[r²SCAN] LaPd₄In₈ (space group I4/mmm, No. 139): computed electronic band gap = 0.0 eV
[r²SCAN] Ta₂Ru₃Si₂ (space group R3m, No. 160): computed electronic band gap = 0.4 eV
[HSE] CaCO3·H2O (space group P31): computed electronic band gap = 7.4 eV
[r²SCAN+U] Ti₃O(PO₄)₃ (space group P2₁/m, No. 11): computed electronic band gap = 1.1 eV